Computed values

At the r2SCAN level, an In atom (neighbours O at 2.01, 2.05, 2.06 and 2.06 Å; nearest metal Ga at 3.16 Å; 3.16 Å from the defect) at an O vacancy (charge +1; the missing O was bonded to 1 In and 1 Ga; nearest metals Ga at 1.9 Å, In at 1.9 Å, In at 3.2 Å, Zn at 3.5 Å and Zn at 3.9 Å) in low-density non-crystalline InGaZnO4 (mass density 4.75 g/cm³) (remark: a learned potential made the glass; this form is never the stable one in HSE06) shows a local s spin magnetization inside the PAW sphere of -0.001 electrons, a p contribution to the atom's net spin in its projector augmented-wave (PAW) sphere of -0.001 electrons and a d-orbital spin population in the atom's PAW sphere of 0.000 electrons. At the r2SCAN level, HfO2 (polar orthorhombic, No. 29) doped with Y on 12.5% of cation sites and F on 6.25% of anion sites (stress-free, one quasi-random Hf28Y4O60F4 cell, uniform polarization reversal with the polar and spacer layers swapping roles) (remark: not checked against measurements; another path to the same state is lower) shows an activation barrier for ferroelectric switching of 91.0 meV per formula unit. At the HSE06 level, substitutional N on the O site in amorphous Ga-Zn-O (Ga:Zn = 1:2) (at an O site originally bonded to Ga at 1.83 Å, Ga at 1.85 Å, Zn at 1.99 Å) (remark: a learned potential made the glass; not checked against measurements, and a related check on crystals missed; the RPA puts such levels lower in energy; one site in one model) shows an E_CBM - E(+/-) of 1.53 eV. According to HSE06 (relaxed in HSE06), interstitial H in amorphous In-Ga-Zn oxide (In:Ga:Zn = 2:2:1) (Fermi level at the conduction band minimum, against ½H2) (remark: a learned potential made the glass; not checked against measurements) has a standard deviation over samples of the formation energy at the most stable site, charge +1 of 0.18 eV and a sample-to-sample spread (1σ) in the formation energy at the most stable site for charge -1, taking only the hydride form for charge -1 of 0.24 eV. According to PBEsol on r2SCAN+rVV10 geometries, a (111) superlattice of perovskite SrTiO3 and SrHfO3 (2 and 2 cation planes in turn, stress-free, space group Pc, pseudocubic axes a ≤ b ≤ c) (remark: not checked against measurements) has a mean Born effective charge Z*aa of Sr of 2.49 e, a mean Born effective charge Z*bb of Sr of 2.54 e, an average Born effective charge of Sr along the c axis of 2.54 e, a mean Born effective charge Z*aa of Ti of 6.59 e, a mean Born effective charge Z*bb of Ti of 6.58 e and an average Born effective charge of Ti along the c axis of 6.58 e. According to DD-PBE0 on HSE06 geometries, Sc on Si's site in alpha-quartz SiO2 (space group P3221) (charge +1, spin 1, about C1 symmetry, nucleus: O with 2 Si at 1.61 Å, 2.57 Å from the atom with the most spin) (remark: a lower, rearranged state exists) has an isotropic ¹⁷O hyperfine constant A_iso of -8.79 MHz, a uniaxial hyperfine constant b of the oxygen-17 nucleus (A∥ = a + 2b) of -1.96 MHz, a nuclear quadrupole coupling constant of ¹⁷O of -5.47 MHz and a Voronoi atomic spin population ρ of 0.020 electrons. According to r2SCAN, a F dopant on a S site adjacent to interstitial H (F_{S}–H_{i}) in molybdenite (MoS2) (space group #194) (2H polytype, at the measured lattice, charge 0, atom: Mo with 1 H at 1.64 Å and 5 S at 2.38 to 2.39 Å, 1.6 Å from the defect) has a ground-state q_Bader(Mo) of 1.18 e and a shift in the QTAIM atomic charge of Mo from its value in the defect-free crystal of -0.08 e. According to r2SCAN, an O atom (bonded to 1 In and 2 Zn; 2.83 Å from the defect) at an O vacancy holding two H (charge 0; as two H on metals; the missing O was bonded to 1 Ga and 3 Zn; nearest metals Zn at 1.7 Å, Zn at 1.9 Å, Zn at 1.9 Å, Ga at 2.4 Å and In at 3.5 Å) in a-In–Ga–Zn–O with cation ratio In:Ga:Zn = 1:2:1 (remark: such values missed their lab check; a learned potential made the glass; includes a lasting rearrangement of the glass) has a nuclear quadrupole coupling constant C_Q of ¹⁷O of 3.86 MHz and an asymmetry parameter of the nuclear quadrupole interaction of 0.43. According to PBEsol on rescaled r2SCAN geometries, an isolated 1.17 nm thick (010) slab of NiSi (space group #62) (7 atomic layers, with 3.5 N atoms/nm² adsorbed in an ordered layer on the top face, 300 K, current along [100]) (remark: not checked against measurements) has a width-normalised ballistic conductance for a chemical potential shift of -0.2 eV of 7.01 G₀/nm, a width-normalised ballistic conductance for a chemical potential shift of -0.1 eV of 6.94 G₀/nm, a width-normalised ballistic conductance for a chemical potential shift of +0.1 eV of 7.42 G₀/nm and a width-normalised ballistic conductance for a chemical potential shift of +0.2 eV of 7.88 G₀/nm. According to RPBE, an adsorbed Mo monomer on a pseudomorphic Ag double layer on Ru(0001) (remark: not checked against measurements; a lower route may have been missed; a lower site may have been missed; the adatom is metastable, as it's lower once it enters or rearranges the surface; the added element's arrangement is assumed) has a lowest hopping diffusion barrier of 0.263 eV and a surface exchange barrier of 0.161 eV. According to transition-state theory on HSE06-D3(BJ)//r2SCAN+rVV10, the reaction [C4H9S]* + MoCl5 → Cl* + [C4H9S]MoCl4 at a full inhibitor layer of butanethiol (bound by BuSH + OH* → C4H9S* + H2O; 3.3 per nm²) on amorphous HfO2 surface bearing 6.7 OH groups per nm² (1.19 nm² cell, gas at 10 Pa) (remark: not checked against measurements; an unconfirmed saddle; in the adsorbed product the ligand only bridges to the surface; one patch of a glass that a learned potential made; with estimated vibrations) has a log10 kr (reverse reaction, kr in s⁻¹) at 400 °C of 8.7. At the transition-state theory on rev-vdW-DF2//r2SCAN+rVV10 level, the reaction Mo(cht)(CO)3 → Mo(cht)(CO)2* + CO* (Mo(cht)(CO)3 = tricarbonyl(cycloheptatriene)molybdenum) at a full inhibitor layer of butylphosphonic acid (bound by BuPO3H2 → PC4H10O3* + ½ H2; 5.9 per nm²) on bare Mo(110) (1.54 nm² cell, gas at 10 Pa) (remark: not checked against measurements; a structure isn't fully relaxed; a surface atom is drawn up, over an unknown barrier; from a constrained structure, not a true saddle; the final products' energy is unknown; with estimated vibrations) shows a log10 of the site-normalized net reaction rate in s⁻¹ at 150 °C, with competing channels neglected of -70.2, a log10 of the site-normalized net reaction rate in s⁻¹ at 250 °C, with competing channels neglected of -57.6 and a log10 of the site-normalized net reaction rate in s⁻¹ at 350 °C, with competing channels neglected of -49.0.